First-principles data

Within HSE06, a Cr substitutional on Si (CrSi) in zinc blende Ge$_{0.5}$Si$_{0.5}$ (F-43m) is found to have a r$_{min}$(Cr–Ge), charge state q = 0 of 2.46 Å, an off-centre displacement of the Cr atom at charge 0 of 0.14 Å, a r$_{min}$(Cr–Ge), charge state q = -1 of 2.43 Å and an off-centre displacement of the Cr atom at charge -1 of 0.05 Å.